crystal, case, functional, remark, Zn 2p3/2 BE shift from the substrate signal [eV], Zn 2p3/2 initial-state shift vs. the substrate line [eV]
hydroxyl-terminated wurtzite ZnO(0001) with bridging OH at a surface density of 5.6 nm⁻², "surface Zn atom (bonded to 4 O; 1.3 Å below the adsorbate-free surface's top heavy atom; one of 2 alike) beside intact adsorbed SiH2Cl2, coverage 0.92 per nm²", r2SCAN ΔSCF on r2SCAN+rVV10 geometries, "its lab check passed, but had no case like this; the slab has an unscreened polarization field; the slab's own field lowers the top's lines by roughly 0.2 eV against the substrate's; at best metastable, as a reacted form is lower; a bond of the surface opens", 0.37, 0.16